First-principles data

trigonal SrMg₅P₄ (P-3m1) | HSE06 | computed band gap: 1.9 eV
orthorhombic MgHg₃S₃Te (Pmn2₁) | HSE06 | computed band gap: 1.2 eV
CsYSe2 (P-3m1) | MS0 | hole mass (harmonic mean over directions): 0.527 m_e
monoclinic VPt₂S₆ (C2/m) | r2SCAN+D3(BJ) | density: 6.060 g/cm³ | mean distance to the nearest neighbour: 2.383 Å | lattice constant a: 11.39 Å | lattice constant b: 3.458 Å | lattice constant c: 9.768 Å | β of the conventional cell: 115.5 °
trigonal Sn₅Si₂C (P3m1) | r2SCAN | energy of formation: 0.4 eV per atom
Cs2KInCl6 (R-3) | PET-OMAD-S+D3(BJ) (machine-learned potential) | volume: 31 Å³ per atom
hexagonal NaAgTe (P6₃/mmc) | PBEsol | bulk modulus: 31 GPa
monoclinic Cd₃Nb₂O₈ (C2/m) | DD-RSH-CAM | computed band gap: 5.9 eV